Computed values

A freestanding 2.96-nm-thick (110)-oriented thin film of rhodium (space group Fm-3m) (thickness of 22 atomic planes) was studied in DFT (r2SCAN) (remark: not checked against measurements; magnetic here, unlike the bulk, perhaps spuriously), where its excess energy over the bulk crystal (0 K) equals 0.150 eV/atom and its excess energy per nominal surface area (0 K) equals 2.58 J/m².
A Zn atom (bonded to 4 O; 3.46 Å from the defect) at an O vacancy holding one H (charge -1; as H on metal; the missing O was bonded to 2 Ga and 1 Zn; nearest metals Ga at 1.4 Å, Ga at 1.6 Å, Zn at 1.7 Å, Zn at 3.2 Å and Zn at 3.3 Å) in amorphous Ga-Zn oxide (Ga:Zn = 1:5) was studied in HSE06 on r2SCAN geometries (remark: such values missed their lab check; a learned potential made the glass; it may ionize in a larger cell; metals trap two of the electrons, and in HSE06 such forms are almost never as stable as charge +1), where its quadrupole coupling C_Q of ⁶⁷Zn equals 19.4 MHz.
An O atom (neighbours Ga at 1.92 Å (which has 3 O), In at 2.19 Å (6 O), In at 2.21 Å (5 O), In at 2.42 Å (6 O); 2.7 Å from the defect) at an O vacancy (charge 0; the missing O was bonded to 2 In and 2 Ga; nearest metals Ga at 1.6 Å, Ga at 1.7 Å, In at 2.6 Å, In at 2.8 Å and Ga at 3.4 Å) in a-In-Ga-O (cation ratio In:Ga = 2:1) was studied in LAK ΔSCF on r2SCAN geometries (remark: not checked against measurements; a learned potential made the glass; includes a lasting rearrangement of the glass), where its core-level O 1s binding-energy shift (relative to its element's mean in the defect-free film) equals 0.56 eV.
the reaction Sc(N(CH3)2)* → Sc* + N(CH3)2* on Sc/Si-terminated ScSi(010) (axes c < a < b) was studied in optB88-vdW//rev-vdW-DF2 (remark: the same calculation in rev-vdW-DF2 missed its lab check; only an estimate, as no saddle converged), where its activation barrier from the adsorbed reactant equals 1.03 eV.
The Ga_Zr–Si_Zr pair in monoclinic zirconia (most stable configuration of each charge state) was studied in hybrid DFT (HSE06) (remark: not checked against measurements), where its relaxation volume (charge -1, Fermi level at the valence band top) equals -2.6 Å³, its relaxation volume (charge -1, Fermi level at the conduction band bottom) equals -2.1 Å³, its slope of the formation energy with tensile biaxial strain in the (001) plane (charge -1, Fermi level at the valence band top) equals 230 meV/% and its slope of the formation energy with tensile strain under uniaxial stress along [100] (charge -1, Fermi level at the valence band top) equals 58 meV/%.
Hf on La's site next to a vacancy of O in hexagonal La2O3 (space group P-3m1) (charge 0, spin 1/2, on the O site with 4 La at a mean 2.39 Å, about Cs symmetry, nucleus: La with 7 O at 2.37 to 2.78 Å, 3.86 Å from the atom with the most spin) was studied in r2SCAN on HSE06 geometries (remark: hardly checked against measurements for such a metal; this charge is never the stable one; the orbital term is left out, and may be large; the isotropic part lacks core polarization), where its isotropic ¹³⁹La hyperfine coupling a equals -7.85 MHz and its axial ¹³⁹La hyperfine coupling b (A∥ = a + 2b) equals 2.39 MHz.
a single Fe atom adsorbed on clean GaN(10-10) was studied in HSE06//r2SCAN+rVV10 (remark: the same calculation in r2SCAN+rVV10 missed its lab check on barriers; the adatom is metastable, as it's lower once it enters or rearranges the surface), where its hopping diffusion barrier in the easiest direction equals 0.551 eV and its hopping diffusion barrier in the second easiest direction equals 1.639 eV.
The band of the bend of OH bonded to two Hf (the higher in wavenumber of 2 such; one mode per cell) at the reacting site before the step O-MoF5* + H2O → O-MoF4(OH)* + HF (earlier: MoF6 binds at O-H and loses F as HF) on HfO2(-111) (monoclinic, hydroxylated, terminal OH 2.3/nm², bridging OH 2.3/nm²) (supercell cross-section 1.3 nm²) was studied in rev-vdW-DF2 (remark: such values missed their lab check in r2SCAN+rVV10; other bonds also changed, which the equation doesn't show), where its harmonic wavenumber equals 761 cm-1.